Simulation summary

PW6B95-D3(BJ)//ωB97X-D3(BJ) gives the silyl-transfer reaction TiCl4 + Si2Cl6 → Ti(SiCl3)Cl3 + SiCl4 in the gas phase (remark: not checked against measurements) a reaction enthalpy at 298 K of 62.7 kJ/mol.
r²SCAN with a full core hole predicts that an O atom (neighbours Zn at 1.93 Å (which has 4 O), Zn at 1.95 Å (4 O), Zn at 1.99 Å (4 O), Zn at 2.03 Å (3 O); 2.96 Å from the defect) at an O vacancy (charge 0; the missing O was bonded to 1 In, 1 Ga and 1 Zn; nearest metals In at 1.1 Å, Zn at 1.8 Å, Ga at 2.9 Å, Zn at 3.1 Å and Zn at 3.3 Å) in amorphous In-Ga-Zn oxide (In:Ga:Zn = 1:1:4) (1 eV broadening, energy scale calibrated to ZnO's measured peak) (remark: such values missed their lab check; a learned potential made the glass) has an onset of the O K-edge absorption (where the cross-section reaches 0.25 Mb) of 531.94 eV, a centroid of the O K-edge absorption (over 528 to 548 eV) of 538.55 eV, a peak energy of the O K-edge absorption (1st of 2 peaks) of 535.6 eV and a peak energy of the O K-edge absorption (2nd of 2 peaks) of 546.2 eV.